{"compound": "hydroxylated monoclinic HfO2(-111) surface (2.3 terminal OH/nm², 2.3 bridging OH/nm²)", "system": "surface Hf atom (bonded to 6 O, and to Cl of the adsorbate; 1.9 Å below the adsorbate-free surface's top heavy atom; one of 2 alike) beside the adsorbed product of the step O-MoCl4* + H2O → O-MoCl3(OH)* + HCl (earlier: MoCl5 binds at O-H and loses Cl as HCl), coverage 0.76 per nm²", "method": "r2SCAN ΔSCF on r2SCAN+rVV10 geometries", "remark": "its lab check passed, but had no case like this; its calibration, in a metal, may not carry over; the product may have lower forms; less sure for a transition metal in a compound", "core-level Hf 4f7/2 binding energy (from the vacuum level of the adsorbate-free surface, calibrated to one measured line) [eV]": 21.43}